Simulation summary

TM predicts that NbW3S5Te3 (space group P3m1) (-1.5% biaxial strain in the (0001) plane) has an average DOS within approximately ±0.4 eV of the Fermi level of 0.316 states/eV per atom.

N12 predicts that C18H12AuS12 (space group P-1) has an average DOS within approximately ±0.4 eV of the Fermi level of 0.132 states/eV per atom.